1. TiPt8 in I4/mmm, -3% uniaxial strain along [110], other dimensions held: DFT-r2SCAN mean nearest-neighbor separation 2.693 Å, distance from platinum to the closest atom in its first coordination shell 2.674 Å, maximum distance from Pt to its first-shell neighbors 2.846 Å